Relaxed structures from a DFT study of B on Si's site at the C core of the Lomer edge dislocation in SiC (F-43m)

They can include metastable forms and reference structures, such as a clean host or a free molecule. Learned potentials proposed many of the starting structures, and made any amorphous part.

The defect in the dipole's cell (BC280Si279, charge +1), relaxed in r2SCAN:
560
Lattice="15.3561 -15.482 -1.5404 15.3562 15.482 1.5401 0 0 12.3218" pbc="T T T"
Si 15.285 -13.822 0.003
C 13.87 -12.662 0.005
C 16.948 -12.728 0.002
Si 15.742 -9.4 0.002
Si 18.823 -9.446 0.001
Si 12.734 -9.318 0.006
Si 9.731 -9.194 0.005
C 20.429 -8.356 0
C 14.272 -8.266 0.003
C 17.309 -8.308 0.001
C 8.189 -8.189 0.002
C 11.272 -8.202 0.004
Si 6.649 -5.156 0
Si 9.726 -5.156 0.002
Si 12.734 -5.068 0.002
Si 15.729 -4.989 0.001
Si 18.816 -4.954 0
Si 21.963 -4.886 -0.001
Si 25.122 -4.885 -0.001
C 8.187 -4.173 0.001
C 5.177 -4.056 0
C 11.197 -4.055 0.002
C 14.165 -3.904 0.001
C 17.214 -3.861 0
C 20.337 -3.794 -0.001
C 26.747 -3.791 0.002
C 23.543 -3.694 -0.001
Si 7.035 -1.036 0.001
Si 9.337 -1.036 0.001
Si 4.171 -0.676 0.001
Si 12.199 -0.676 0.001
Si 1.116 -0.582 0.003
Si 15.251 -0.583 0
Si 18.351 -0.521 -0.003
Si 28.718 -0.514 0.007
Si 21.51 -0.4 0.005
Si 25.545 -0.382 0.018
C 15.06 -14.908 1.544
Si 14.066 -11.568 1.542
Si 17.116 -11.635 1.542
C 18.754 -10.564 1.541
C 15.656 -10.493 1.542
C 12.676 -10.371 1.547
Si 8.188 -7.175 1.542
Si 11.274 -7.18 1.544
Si 14.285 -7.195 1.543
Si 17.322 -7.196 1.541
Si 20.432 -7.208 1.54
Si 23.543 -7.212 1.539
C 6.641 -6.173 1.541
C 9.735 -6.172 1.543
C 12.778 -6.115 1.543
C 15.786 -6.083 1.542
C 18.865 -6.078 1.54
C 21.987 -6.038 1.539
Si 8.187 -3.17 1.542
Si 5.249 -3.013 1.541
Si 11.124 -3.013 1.542
Si 14.041 -2.82 1.542
Si 17.095 -2.761 1.54
Si 20.249 -2.677 1.542
Si 26.835 -2.669 1.544
Si 23.544 -2.545 1.539
C 6.77 -2.046 1.541
C 9.603 -2.046 1.541
C 3.926 -1.757 1.541
C 12.447 -1.757 1.541
C 15.468 -1.67 1.54
C 18.562 -1.614 1.538
C 28.524 -1.611 1.545
C 21.772 -1.488 1.54
C 25.312 -1.473 1.547
Si 6.227 1.435 1.541
Si 10.145 1.435 1.541
Si 3.034 1.597 1.542
Si 13.335 1.597 1.54
Si 16.432 1.659 1.539
Si 19.467 1.747 1.535
Si 22.341 2.091 1.533
C 8.187 2.409 1.54
C 4.77 2.654 1.541
C 11.602 2.654 1.54
C 14.776 2.754 1.539
C 17.842 2.821 1.537
C 20.761 3.018 1.512
C 23.664 3.265 1.539
Si 6.62 5.941 1.54
Si 9.754 5.942 1.54
Si 12.907 6.037 1.54
Si 15.989 6.082 1.539
Si 18.999 6.162 1.535
Si 22.008 6.28 1.536
C 8.187 7.108 1.54
C 11.301 7.127 1.54
C 14.422 7.175 1.54
C 17.46 7.215 1.538
C 20.466 7.274 1.538
Si 18.997 10.412 1.54
Si 12.913 10.531 1.541
Si 16 10.493 1.54
C 14.515 11.622 1.542
C 17.565 11.576 1.541
Si 27.58 1.752 1.565
C 26.268 3.001 1.6
B 24.86 2.377 1.912
C 22.803 1.058 3.027
C 24.405 1.169 2.953
Si 15.314 -13.821 3.084
C 13.915 -12.653 3.086
C 16.964 -12.726 3.083
Si 15.744 -9.399 3.083
Si 18.825 -9.446 3.081
Si 12.737 -9.314 3.089
Si 9.731 -9.194 3.086
C 20.43 -8.356 3.08
C 14.275 -8.264 3.084
C 17.31 -8.307 3.082
C 8.187 -8.191 3.082
C 11.272 -8.202 3.085
Si 6.649 -5.157 3.081
Si 9.726 -5.156 3.083
Si 12.735 -5.068 3.083
Si 15.73 -4.989 3.082
Si 18.818 -4.953 3.081
Si 21.965 -4.885 3.079
Si 25.121 -4.883 3.08
C 8.187 -4.174 3.082
C 5.177 -4.056 3.081
C 11.197 -4.056 3.082
C 14.166 -3.905 3.082
C 17.216 -3.861 3.08
C 20.339 -3.794 3.08
C 26.745 -3.789 3.08
C 23.544 -3.693 3.079
Si 7.037 -1.036 3.081
Si 9.338 -1.036 3.082
Si 4.174 -0.676 3.081
Si 12.201 -0.676 3.081
Si 1.123 -0.582 3.082
Si 15.256 -0.583 3.08
Si 18.366 -0.518 3.079
Si 28.737 -0.516 3.087
Si 21.576 -0.368 3.074
Si 25.565 -0.312 3.056
C 5.893 0.377 3.081
C 10.482 0.377 3.081
C 2.793 0.514 3.082
C 13.584 0.514 3.08
C 16.678 0.574 3.079
C 19.788 0.667 3.077
C 27.327 0.667 3.096
Si 8.187 3.575 3.08
Si 4.902 3.759 3.081
Si 11.472 3.759 3.08
Si 14.615 3.847 3.079
Si 17.668 3.912 3.076
Si 20.625 4.091 3.062
Si 26.482 4.113 3.102
Si 23.557 4.296 3.078
C 6.594 4.78 3.08
C 9.781 4.781 3.08
C 12.977 4.919 3.08
C 16.077 4.988 3.078
C 19.069 5.097 3.069
C 22.024 5.262 3.068
C 25.078 5.281 3.088
Si 11.298 8.274 3.08
Si 14.409 8.287 3.08
Si 17.446 8.286 3.078
Si 20.461 8.299 3.078
C 9.743 9.445 3.08
C 12.865 9.406 3.081
C 15.945 9.398 3.08
C 18.955 9.364 3.079
Si 14.635 12.723 3.082
Si 17.689 12.662 3.081
C 16.262 13.812 3.082
C 15.063 -14.907 4.624
Si 14.075 -11.564 4.626
Si 17.121 -11.633 4.623
C 18.757 -10.563 4.622
C 15.662 -10.491 4.624
C 12.68 -10.371 4.63
Si 8.187 -7.177 4.622
Si 11.274 -7.18 4.626
Si 14.286 -7.195 4.625
Si 17.323 -7.196 4.622
Si 20.433 -7.208 4.62
Si 23.543 -7.212 4.62
C 6.64 -6.174 4.621
C 9.734 -6.174 4.623
C 12.778 -6.115 4.624
C 15.787 -6.083 4.623
C 18.866 -6.078 4.621
C 21.988 -6.038 4.619
Si 8.187 -3.171 4.622
Si 5.25 -3.014 4.621
Si 11.125 -3.013 4.622
Si 14.042 -2.82 4.622
Si 17.096 -2.76 4.62
Si 20.255 -2.669 4.617
Si 26.829 -2.655 4.613
Si 23.546 -2.533 4.615
C 6.771 -2.046 4.622
C 9.604 -2.046 4.622
C 3.927 -1.758 4.621
C 12.448 -1.757 4.622
C 15.468 -1.67 4.621
C 18.563 -1.613 4.619
C 28.527 -1.611 4.624
C 21.777 -1.477 4.614
C 25.308 -1.447 4.598
Si 6.231 1.435 4.621
Si 10.144 1.435 4.621
Si 3.045 1.597 4.622
Si 13.332 1.597 4.62
Si 16.423 1.66 4.619
Si 19.446 1.753 4.616
Si 27.656 1.759 4.632
Si 22.269 2.095 4.597
Si 24.852 2.117 4.623
C 8.188 2.408 4.621
C 4.776 2.654 4.622
C 11.6 2.654 4.621
C 14.77 2.755 4.62
C 17.826 2.825 4.618
C 20.713 3.042 4.604
C 26.399 3.059 4.64
C 23.551 3.331 4.619
Si 6.621 5.941 4.62
Si 9.754 5.942 4.62
Si 12.906 6.037 4.62
Si 15.988 6.082 4.618
Si 19 6.159 4.612
Si 22.007 6.277 4.615
C 8.187 7.108 4.62
C 11.301 7.127 4.62
C 14.421 7.175 4.62
C 17.46 7.213 4.616
C 20.465 7.272 4.615
Si 18.997 10.412 4.62
Si 12.911 10.532 4.621
Si 16 10.493 4.62
C 14.515 11.622 4.622
C 17.566 11.576 4.62
C 22.739 1.06 6.137
C 24.35 1.061 6.144
Si 20.611 4.103 6.148
Si 15.312 -13.822 6.164
C 13.911 -12.654 6.166
C 16.963 -12.727 6.163
Si 15.745 -9.398 6.165
Si 18.825 -9.445 6.162
Si 12.738 -9.315 6.171
Si 9.731 -9.199 6.165
C 20.43 -8.356 6.161
C 14.275 -8.264 6.167
C 17.311 -8.307 6.163
C 8.187 -8.193 6.162
C 11.271 -8.204 6.166
Si 6.648 -5.158 6.162
Si 9.726 -5.157 6.163
Si 12.735 -5.068 6.164
Si 15.73 -4.99 6.163
Si 18.819 -4.951 6.16
Si 21.965 -4.882 6.158
Si 25.121 -4.881 6.158
C 8.187 -4.175 6.162
C 5.177 -4.057 6.161
C 11.197 -4.056 6.163
C 14.165 -3.905 6.162
C 17.215 -3.861 6.161
C 20.34 -3.791 6.158
C 26.743 -3.783 6.155
C 23.545 -3.689 6.156
Si 7.037 -1.037 6.162
Si 9.337 -1.036 6.162
Si 4.175 -0.676 6.162
Si 12.199 -0.676 6.162
Si 1.124 -0.584 6.163
Si 15.251 -0.583 6.161
Si 18.355 -0.517 6.159
Si 28.734 -0.516 6.165
Si 21.547 -0.37 6.155
Si 25.544 -0.366 6.155
C 5.894 0.377 6.162
C 10.48 0.378 6.162
C 2.795 0.514 6.162
C 13.58 0.515 6.161
C 16.669 0.575 6.16
C 19.768 0.67 6.157
C 27.323 0.674 6.168
Si 8.187 3.575 6.161
Si 4.905 3.759 6.162
Si 11.47 3.76 6.161
Si 14.611 3.848 6.16
Si 17.66 3.916 6.157
Si 26.484 4.112 6.178
Si 23.546 4.301 6.161
C 6.595 4.781 6.161
C 9.78 4.781 6.161
C 12.974 4.919 6.16
C 16.071 4.99 6.159
C 19.057 5.105 6.153
C 22.014 5.271 6.156
C 25.076 5.275 6.165
Si 11.297 8.275 6.16
Si 14.408 8.288 6.16
Si 17.446 8.285 6.157
Si 20.46 8.297 6.157
C 9.743 9.445 6.16
C 12.864 9.407 6.16
C 15.944 9.398 6.159
C 18.954 9.363 6.159
Si 14.636 12.722 6.163
Si 17.69 12.661 6.161
C 16.264 13.812 6.162
C 15.058 -14.908 7.704
Si 14.07 -11.567 7.708
Si 17.118 -11.634 7.704
C 18.755 -10.563 7.702
C 15.658 -10.493 7.705
C 12.674 -10.376 7.712
Si 8.187 -7.178 7.703
Si 11.273 -7.182 7.706
Si 14.284 -7.197 7.708
Si 17.322 -7.196 7.703
Si 20.432 -7.208 7.7
Si 23.543 -7.211 7.7
C 6.64 -6.175 7.702
C 9.734 -6.174 7.704
C 12.778 -6.116 7.705
C 15.785 -6.084 7.704
C 18.865 -6.077 7.701
C 21.987 -6.037 7.699
Si 8.187 -3.171 7.702
Si 5.249 -3.014 7.702
Si 11.124 -3.013 7.703
Si 14.04 -2.82 7.702
Si 17.094 -2.76 7.7
Si 20.251 -2.671 7.698
Si 26.833 -2.668 7.699
Si 23.542 -2.542 7.698
C 6.77 -2.046 7.702
C 9.603 -2.046 7.702
C 3.927 -1.758 7.702
C 12.446 -1.757 7.702
C 15.466 -1.67 7.701
C 18.559 -1.613 7.699
C 28.525 -1.612 7.704
C 21.769 -1.48 7.697
C 25.314 -1.479 7.696
Si 6.231 1.435 7.702
Si 10.142 1.435 7.702
Si 3.044 1.597 7.703
Si 13.329 1.597 7.701
Si 16.417 1.661 7.699
Si 19.435 1.757 7.695
Si 27.649 1.757 7.709
Si 22.251 2.098 7.678
Si 24.833 2.103 7.692
C 8.187 2.408 7.702
C 4.775 2.654 7.702
C 11.598 2.655 7.701
C 14.766 2.756 7.7
C 17.818 2.828 7.698
C 20.699 3.049 7.689
C 26.385 3.05 7.716
C 23.542 3.328 7.698
Si 6.621 5.942 7.701
Si 9.753 5.942 7.701
Si 12.905 6.037 7.7
Si 15.985 6.084 7.699
Si 18.993 6.165 7.695
Si 22.001 6.282 7.698
C 8.187 7.108 7.7
C 11.3 7.127 7.7
C 14.419 7.176 7.7
C 17.455 7.217 7.698
C 20.461 7.275 7.699
Si 18.997 10.41 7.701
Si 12.91 10.535 7.698
Si 16 10.492 7.701
C 14.515 11.621 7.702
C 17.566 11.575 7.701
Si 15.305 -13.823 9.245
C 13.902 -12.659 9.247
C 16.958 -12.728 9.243
Si 15.741 -9.401 9.246
Si 18.823 -9.446 9.243
Si 9.731 -9.199 9.245
C 20.429 -8.356 9.241
C 14.268 -8.27 9.25
C 17.308 -8.308 9.243
C 8.189 -8.194 9.244
C 11.27 -8.204 9.246
Si 6.648 -5.157 9.242
Si 9.726 -5.156 9.243
Si 12.734 -5.068 9.244
Si 15.729 -4.99 9.243
Si 18.816 -4.953 9.24
Si 21.963 -4.886 9.239
Si 25.121 -4.885 9.24
C 8.187 -4.174 9.242
C 5.177 -4.056 9.242
C 11.197 -4.056 9.243
C 14.164 -3.905 9.243
C 17.214 -3.862 9.241
C 20.337 -3.794 9.238
C 26.746 -3.791 9.24
C 23.541 -3.694 9.238
Si 7.036 -1.037 9.242
Si 9.336 -1.036 9.242
Si 4.174 -0.676 9.242
Si 12.198 -0.676 9.242
Si 1.121 -0.584 9.243
Si 15.249 -0.583 9.241
Si 18.35 -0.518 9.238
Si 28.728 -0.517 9.245
Si 21.534 -0.372 9.237
Si 25.538 -0.374 9.241
C 5.892 0.377 9.242
C 10.48 0.378 9.242
C 2.792 0.514 9.243
C 13.579 0.515 9.241
C 16.667 0.575 9.24
C 19.763 0.67 9.237
C 27.313 0.671 9.248
C 24.32 1.042 9.227
C 22.733 1.054 9.214
Si 8.187 3.575 9.242
Si 4.903 3.759 9.242
Si 11.469 3.76 9.241
Si 14.609 3.849 9.24
Si 17.657 3.917 9.238
Si 20.603 4.109 9.227
Si 23.543 4.303 9.236
C 6.594 4.781 9.242
C 9.779 4.781 9.241
C 12.973 4.92 9.241
C 16.069 4.991 9.24
C 19.052 5.109 9.235
C 22.011 5.272 9.239
C 25.074 5.273 9.246
Si 11.297 8.276 9.24
Si 14.407 8.288 9.24
Si 17.445 8.285 9.24
Si 20.461 8.295 9.242
C 9.742 9.446 9.239
C 12.863 9.408 9.239
C 15.944 9.399 9.241
C 18.955 9.362 9.242
Si 14.635 12.723 9.243
Si 17.69 12.66 9.242
C 16.264 13.811 9.243
Si 12.728 -9.326 9.257
Si 26.478 4.106 9.257
Si 22.239 2.12 10.743
C 15.048 -14.908 10.785
Si 14.057 -11.572 10.791
Si 17.112 -11.635 10.784
C 18.751 -10.564 10.783
C 15.65 -10.496 10.786
C 12.654 -10.392 10.801
Si 8.188 -7.176 10.783
Si 11.273 -7.18 10.785
Si 14.284 -7.196 10.786
Si 17.321 -7.196 10.783
Si 20.432 -7.208 10.781
Si 23.543 -7.212 10.781
C 6.641 -6.173 10.782
C 9.734 -6.172 10.783
C 12.777 -6.115 10.784
C 15.785 -6.083 10.783
C 18.864 -6.078 10.781
C 21.987 -6.038 10.78
Si 8.186 -3.17 10.783
Si 5.249 -3.013 10.782
Si 11.124 -3.013 10.783
Si 14.04 -2.82 10.783
Si 17.092 -2.761 10.781
Si 20.244 -2.677 10.778
Si 26.839 -2.675 10.783
Si 23.54 -2.548 10.779
C 6.77 -2.046 10.783
C 9.603 -2.045 10.783
C 3.926 -1.757 10.782
C 12.446 -1.756 10.783
C 15.465 -1.67 10.781
C 18.557 -1.614 10.779
C 28.522 -1.611 10.786
C 21.762 -1.484 10.776
C 25.313 -1.486 10.776
Si 6.229 1.435 10.782
Si 10.142 1.435 10.782
Si 3.04 1.596 10.783
Si 13.329 1.597 10.781
Si 16.417 1.66 10.78
Si 19.434 1.754 10.774
Si 27.639 1.751 10.792
Si 24.826 2.117 10.768
C 8.187 2.408 10.782
C 4.773 2.654 10.783
C 11.598 2.655 10.782
C 14.767 2.755 10.781
C 17.819 2.826 10.779
C 26.379 3.045 10.804
C 20.691 3.053 10.767
C 23.537 3.334 10.781
Si 6.62 5.942 10.782
Si 9.753 5.942 10.781
Si 12.905 6.037 10.781
Si 15.987 6.083 10.781
Si 18.997 6.162 10.779
Si 22.01 6.272 10.786
C 8.187 7.109 10.781
C 11.3 7.127 10.781
C 14.42 7.176 10.781
C 17.458 7.215 10.781
C 20.467 7.269 10.784
Si 18.996 10.412 10.781
Si 12.912 10.531 10.781
Si 16 10.493 10.782
C 14.515 11.622 10.783
C 17.565 11.576 10.782
C 24.207 0.898 12.093
C 22.775 0.991 12.224
C 5.89 0.377 12.323
C 10.481 0.378 12.322
C 2.788 0.514 12.323
C 13.581 0.515 12.322
C 16.671 0.573 12.32
C 19.771 0.662 12.316
C 27.289 0.668 12.333
Si 8.186 3.575 12.322
Si 4.901 3.759 12.323
Si 11.471 3.759 12.322
Si 14.614 3.848 12.321
Si 17.666 3.914 12.32
Si 20.62 4.1 12.313
Si 23.574 4.283 12.338
C 6.593 4.78 12.322
C 9.78 4.781 12.322
C 12.976 4.919 12.321
C 16.075 4.988 12.321
C 19.065 5.102 12.32
C 22.033 5.253 12.331
C 25.077 5.28 12.326
Si 11.297 8.275 12.321
Si 14.408 8.287 12.322
Si 17.446 8.286 12.321
Si 20.461 8.298 12.321
C 9.743 9.445 12.321
C 12.864 9.406 12.322
C 15.945 9.399 12.322
C 18.955 9.364 12.321
Si 14.634 12.724 12.324
Si 17.688 12.662 12.323
C 16.262 13.812 12.324
Si 26.447 4.082 12.371
